DFT results

PtZrSi$_3$ (#10); DFT (r2SCAN); elastic constant (C46): 3.5 GPa
KHgUBr6 (P-31c); r²SCAN+U; field gradient Vzz (K): 0.74 ×10²¹ V/m²; field gradient's asymmetry (K): 0.00; quadrupole coupling size (K): 1.07 MHz; highest NQR line (K): 0.536 MHz; field gradient Vzz (Br): 12.4 ×10²¹ V/m²; field gradient's asymmetry (Br): 0.32
Ga$_2$Rh$_3$Hf (#164); DFT (r2SCAN); mean Bader charge (Hf): 1.73 e; mean Bader charge (Rh): -0.89 e; mean Bader charge (Ga): 0.46 e
PaCe$_3$Na$_3$S$_8$ (#166); r²SCAN+rVV10; net moment: 0.3 μB per atom